Computed values

With DD-RSH-CAM, we obtain for Zn on Mg's site in rutile MgF2 (space group P42/mnm) a distance from the Zn atom to its nearest neighbour, F (charge +1) of 1.81 Å, a displacement of the Zn atom from the lattice site (charge +1) of 0.00 Å, a distance from the Zn atom to its nearest neighbour, F (charge -2) of 2.29 Å and a displacement of the Zn atom from the lattice site (charge -2) of 0.71 Å.
With ωB97M-V/SMD//B3LYP-D4 with 12 explicit outer waters, we obtain for the reaction [Mn(H2O)6]²⁺(aq) + F⁻(aq) ⇌ [MnF(H2O)5]⁺(aq) + H2O (remark: this method missed its lab check; the method's mean absolute error on like measurements is 1.8 log units) a log10 of the binding constant at 25 °C of 2.0 and a standard Gibbs energy of reaction at 25 °C of -11.5 kJ/mol.
With r²SCAN, we obtain for substitutional C on the O site in monoclinic ZrO2 (charge +3, at a 3-fold site of O, C1 symmetry, local vibrational mode: the highest of 2) a share of the mode's kinetic energy (on the defect's C) of 0.60, a share of the mode's kinetic energy (on an O 1.38 Å from the defect's C) of 0.31 and a share of the mode's kinetic energy (on an O 1.40 Å from the defect's C) of 0.07.
Calculations on an ordered monolayer of the thiol C12H26S (R-SH → RS* + ½ H2, R = dodecyl) on bare Cu(100) substrate (coverage 3.94 molecules nm⁻², 1 per surface cell) with BEEF-vdW on rev-vdW-DF2 geometries (remark: this kind of calculation missed its lab check; without the metal adatoms that real thiolates bind; such changes were mostly too negative) yield a change in work function on coating of -1.34 eV.
With r²SCAN, we obtain for 1/6[-1-12](111) slip in HfC (space group Fm-3m) (remark: not checked against measurements) a greatest restoring stress (relaxed only along the normal) of 26.76 GPa and a fault energy after the whole slip (relaxed only along the normal) of 2934 mJ/m².
Calculations on F⁻ production by DEA to gas-phase XeF2 with XeF as the neutral fragment with ωB97M-V//ωB97X-D3(BJ) (remark: not checked against measurements) yield a thermochemical threshold energy at 0 K of -1.12 eV.
Calculations on the reaction Ti(NH3)I2* → Ti(NH2)(HI)I* on N/Ti-terminated TiN(100) with optB88-vdW//rev-vdW-DF2 (remark: the same calculation in rev-vdW-DF2 missed its lab check; only an estimate, as no saddle converged; the top lies below the separated reactants or products) yield an activation barrier from the adsorbed reactant of 1.04 eV.
With HISS, we obtain for substitutional Au on the Si site in alpha-quartz SiO2 (N↑ − N↓ equivalent to 0 μB at q = -1 and 1 μB at q = -2) (remark: a lower electronic state was found; one vibration describes it poorly; such barriers missed their lab check, and real ones can be far lower) a classical capture barrier from the configuration-coordinate curves (electron capture at charge -1) of 0.02 eV, a Marcus capture barrier (electron capture at charge -1) of 0.00 eV and a Marcus capture barrier (hole capture at charge -2) of 2.10 eV.
With r²SCAN, we obtain for nitrogen substituting for oxygen in amorphous In2O3 (at an O position whose bonds to In were 2.12, 2.12, 2.18 and 2.25 Å long before the defect was created) (remark: a learned potential made the glass; not checked against measurements, and a related check on crystals missed; a single hole may be bound too weakly; one site in one model) an effective correlation energy U of -0.42 eV.
Calculations on the reaction N-H* + MoO2Cl2 → N-MoO2Cl* + HCl at a full inhibitor layer of 1,2,4-triazole (bound by triazole + NH2* → C2H2N3* + NH3; 3.4 per nm²) on NH2/NH-terminated amorphous Si3N4 (4.3 NH2/nm², 4.3 NH/nm²) (in-plane cell area 1.16 nm², pressure of the gas 10 Pa) with transition-state theory on ωB97M-V//r2SCAN+rVV10 (remark: not checked against measurements; its edge-sharing tetrahedra may be unusually reactive; one patch of a glass that a learned potential made; other bonds change too; the slab has a lower form; with estimated vibrations) yield a log10 of the net rate per site in s⁻¹, ignoring competing reactions (250 °C) of -5.3, a log10 of the net rate per site in s⁻¹, ignoring competing reactions (400 °C) of -4.2 and a log10 of the net rate per site in s⁻¹, ignoring competing reactions (550 °C) of -3.5.
Calculations on the reaction Rh(CH2CHCHCH2)Cp(g) + 47/2 H2O2(g) → Rh(s) + 9 CO2(g) + 29 H2O(g) with RPBE//rev-vdW-DF2 (remark: this method missed its lab check, putting depositions too far uphill) yield an electronic reaction energy of -75.66 eV, a reaction free energy with each gas at 1 bar (200 °C) of -84.72 eV, a reaction free energy with each gas at 1 bar (300 °C) of -86.52 eV and a reaction free energy with each gas at 1 bar (400 °C) of -88.27 eV.
Calculations on a Ga atom (bonded to 4 O; 3.50 Å from the defect) at an O vacancy holding one H (charge -1; as H on metal; the missing O was bonded to 4 In; nearest metals In at 1.9 Å, In at 2.0 Å, In at 2.3 Å, In at 2.3 Å and Ga at 3.5 Å) in amorphous indium gallium zinc oxide with an atomic ratio of In:Ga:Zn = 3:1:2 with LAK on r2SCAN geometries (remark: such values missed their lab check; a learned potential made the glass; metals trap two of the electrons, and in HSE06 such forms are almost never as stable as charge +1) yield a quadrupole coupling C_Q of ⁷¹Ga of 11.9 MHz.
Calculations on the mean line of the regular N atoms inside the amorphous Si3N4 in a stack of structural model 2 of the SiO2 film on Si3N4 with PBEsol ΔSCF on HSE06 geometries (remark: one small model of the interface) yield a core-level N 1s binding energy (from the valence band maximum of amorphous Si3N4, calibrated to one measured line) of 396.96 eV.
Calculations on an Al atom (in CH3AlCl; bonded to Cl and C, and to O and 2 Ir of the surface) of reacted AlMe2Cl (split into CH3AlCl (on Ir and O) and CH3 (on O)) on Ir(111), with a quarter layer of O in fcc hollows (2×2) (coverage 0.98 per nm²) with RPBE ΔSCF on r2SCAN+rVV10 geometries (remark: its lab check passed, but had no case like this; its calibration, in a metal, may not carry over; other products may be lower) yield a core-level Al 2p3/2 binding energy (from the Fermi level, calibrated to one measured line) of 73.45 eV.
Calculations on a (100) slab in vacuum with 8 cation layers cleaved from bulk rock-salt MgO (space group Fm-3m) ((2×2) cell, 2 NH3(ads)/35 Å² on each side) with r2SCAN+rVV10 (remark: not checked against measurements) yield a mean bond length in cation layer 1 (counted from the surface, mean of both faces) of 2.107 Å, a mean bond length in cation layer 2 (counted from the surface, mean of both faces) of 2.097 Å, a mean bond length in cation layer 3 (counted from the surface, mean of both faces) of 2.093 Å and a mean bond length in cation layer 4 (counted from the surface, mean of both faces) of 2.094 Å.
With HSE06 (partly with r2SCAN force constants) + T-matrix and Boltzmann transport, we obtain for C on Al's site in wurtzite AlN (space group P63mc) (charge +1, no free-carrier scattering, 1e20 defects/cm³, averaged over directions) (remark: the same calculation in r2SCAN missed its lab check on dopants that give free carriers; the defect's scattering is probably a little low) a lattice thermal conductivity at 300 K (with only the defect's force-constant change) of 246 W/(m K).
With harmonic transition-state theory on rev-vdW-DF2, we obtain for the reaction WH2Cp2* → WH2(cyclo[CCHCHCHCH])(Cp)* + H* on W(110) (remark: this method missed its lab check on barriers; it probably has a faster way to split) a log10 of the forward rate constant in s⁻¹ (200 °C) of 6.8, a log10 of the forward rate constant in s⁻¹ (300 °C) of 8.0, a log10 of the forward rate constant in s⁻¹ (400 °C) of 8.8, a log10 of the backward rate constant in s⁻¹ (300 °C, per site at unit coverages) of 0.1 and a log10 of the reaction probability per collision from the gas (300 °C) of 0.0.
Calculations on Ga–O hydrolysis (cluster: GaF2(H2O)-OGa(OH)2(H2O), model for: Ga2O3, reagent and solvent: water) (extra explicit H2O: 3, medium: pure water, reaction: hydrolysis) with ωB97M-V/SMD//B3LYP-D4 (remark: this method missed its lab check; the change with temperature is unreliable; the metal has fewer neighbors than in many solids, so may react far more easily than its film; the metal may hold too few waters; ωB97M-V's barriers on metals are below measured ones; forms with a further bridge, which can be much lower, were left out) yield a Gibbs energy barrier at 80 °C (largest rise from the reactants or any minimum reached first) of 42.1 kJ/mol, a log10 of the Eyring rate per bond in s⁻¹ (80 °C, in pure water) of 6.6, a Gibbs energy barrier at 160 °C (largest rise from the reactants or any minimum reached first) of 43.2 kJ/mol and a log10 of the Eyring rate per bond in s⁻¹ (160 °C, in pure water) of 7.7.
With ωB97M(2)//PBE0-D3(BJ), we obtain for the gas-phase reaction Mo(NtBu)2H(StBu) → Mo(NtBu)2 + tBuSH (remark: not checked against measurements; the saddle lies below the separated products; the products need a change of spin) an activation enthalpy at 298 K (one step) of 200.6 kJ/mol.
Calculations on the gas-phase dissociative electron attachment e⁻ + SnMeCl2 → SnMeCl + Cl⁻ with CCSD(T)//ωB97X-D3(BJ) (remark: not checked against measurements) yield a thermochemical threshold energy at 0 K of -1.08 eV.
Calculations on a Cl atom (bonded to 3 Ru of the surface) of reacted AlCl3 (split into AlCl2 (on Ru) and Cl (on Ru)) on adsorbate-free Ru(0001) (adsorbed at an areal density of 0.99/nm²) with r2SCAN ΔSCF on r2SCAN+rVV10 geometries (remark: its lab check passed, but had no case like this; other products may be lower) yield a core-level Cl 2p3/2 binding energy (from the Fermi level, calibrated to one measured line) of 198.80 eV.
With HSE, we obtain for a Si–C defect pair (Si_Hf–C_O) in monoclinic HfO2 (charge +3, spin 1/2, on the O site with 3 Hf at a mean 2.08 Å, about C1 symmetry, nucleus: O with 1 C at 1.38 Å and 2 Hf at 2.12 to 2.19 Å, 1.38 Å from the atom with the most spin) a principal ¹⁷O hyperfine value (smallest in size) of -0.64 MHz, a principal ¹⁷O hyperfine value (middle in size) of -1.88 MHz, a principal ¹⁷O hyperfine value (largest in size) of -42.5 MHz and a core-polarization part of the isotropic ¹⁷O hyperfine coupling of 9.17 MHz.
With rev-vdW-DF2, we obtain for an adlayer of atomic N on Co/Si-terminated CoSi(100) (1.17 nm² cell) a work function (0.9 per nm²) of 4.89 eV, a mean Bader charge per adsorbate (0.9 per nm²) of -1.89 e, a work function (3.4 per nm²) of 5.11 eV and a mean Bader charge per adsorbate (3.4 per nm²) of -1.87 e.
Calculations on MoSi2 (space group I4/mmm) (C11b crystal, stretched in the [100] direction, cell otherwise free to relax) with r²SCAN (remark: not checked against measurements; in r2SCAN an instability sets in before the peak) yield an engineering tensile strain at the peak stress of 16.4 %.
With r2SCAN with spin–orbit coupling + Boltzmann transport with a constant mean free path, we obtain for BaTl4 (space group C2/m) (r2SCAN structure, axes b < c < a) (remark: not checked against measurements) a transverse orbital magnetoresistance Δρ/ρ (averaged over three axes, with field times mean free path at 100 T nm) of 3.3 %, a transverse orbital magnetoresistance Δρ/ρ (averaged over three axes, with field times mean free path at 1000 T nm) of 83 %, a longitudinal orbital magnetoresistance Δρ/ρ (averaged over three axes, with field times mean free path at 100 T nm) of 1.8 % and a longitudinal orbital magnetoresistance Δρ/ρ (averaged over three axes, with field times mean free path at 1000 T nm) of 33 %.
With transition-state theory on r2SCAN+rVV10 (no better than guessing on published processes), we obtain for the initial uptake of HfCl4 after the inhibitor dichlorodimethylsilane (100 Pa; a layer with a one-molecule gap in each cell wherever it stays) on clean tungsten (110) versus OH-terminated amorphous SiO2 (4.1 OH/nm²) (precursor pressure of 10 Pa) (remark: this method missed its lab check on sticking probabilities; first steps on ideal surfaces, not a film's selectivity; one patch of a glass that a learned potential made; the slab has a lower form; this approach missed its lab check on selectivity; uptake on W(110) may be too high) a log10 of the uptake rate on W(110) over that on SiO2 (150 °C) of 0.0, a log10 of the uptake rate on W(110) over that on SiO2 (250 °C) of 0.0 and a log10 of the uptake rate on W(110) over that on SiO2 (350 °C) of 0.0.
Calculations on a pair of neutral Ne and Ag atoms in vacuum (lowest state found, E(AB) − E(A) − E(B)) with scalar-relativistic LDA (remark: not checked against measurements) yield an interaction energy (0.5 Å apart) of 926.3 eV, an interaction energy (0.6 Å apart) of 516.0 eV, an interaction energy (0.7 Å apart) of 304.4 eV, an interaction energy (0.8 Å apart) of 187.7 eV, an interaction energy (0.9 Å apart) of 119.0 eV and an interaction energy (1 Å apart) of 76.53 eV.
With r2SCAN+rVV10, we obtain for K adatom on a free-standing 1T-ZrS2 monolayer with a nearest-neighbour S divacancy across the layer, one vacancy in the top and one in the bottom face (at its landing site) (remark: this method missed its lab check) a distance from the sheet's mid-plane of 3.47 Å.
Calculations on a surface Si atom (bonded to H and 2 Si, and to Zn of the adsorbate; 0.1 Å above the adsorbate-free surface's top heavy atom) beside reacted ZnMe2 (split into CH3Zn (on Si) and CH3 (on Si)) on Si(100)-(2×1), with one H on each dimer atom (coverage 0.85 per nm²) with r2SCAN ΔSCF on r2SCAN+rVV10 geometries (remark: its lab check passed, but had no case like this; other products may be lower) yield a core-level Si 2p3/2 binding energy (from the vacuum level of the adsorbate-free surface, calibrated to one measured line) of 103.82 eV, a core-level Si 2p3/2 binding-energy shift (relative to the substrate's own line) of -0.02 eV, an initial-state part of the Si 2p3/2 shift (relative to the substrate's own line) of -0.30 eV and a final-state (screening) part of the Si 2p3/2 shift (relative to the substrate's own line) of 0.28 eV.
With RPBE, we obtain for Heusler Ni2ZrAl (remark: not checked against measurements; the lattice has imaginary phonons at 295 K in one or more functionals) a Fermi surface area summed over both spins of 31.4 Å⁻², a mean Fermi velocity of 3.76 ×10⁵ m/s and a density of states at the Fermi level of 0.837 states/(eV atom).
With PBE0-D3(BJ)//ωB97X-D3(BJ), we obtain for Br⁻ formation from gaseous WBr6 by electron-induced ion-pair dissociation, leaving WBr5⁺ (remark: not checked against measurements) a thermochemical threshold energy at 0 K of 6.40 eV.
With r²SCAN, we obtain for an O atom (bonded to 3 In; 3.26 Å from the defect) at interstitial H (charge +1; as a hydroxyl; nearest metals Ga at 2.4 Å, In at 2.6 Å, In at 2.9 Å, In at 3.1 Å and In at 3.3 Å) in amorphous indium gallium zinc oxide with an atomic ratio of In:Ga:Zn = 10:1:1 (remark: such values missed their lab check; a learned potential made the glass; includes a lasting rearrangement of the glass) a quadrupole coupling C_Q of ¹⁷O of 4.34 MHz and a field-gradient asymmetry η of 0.70.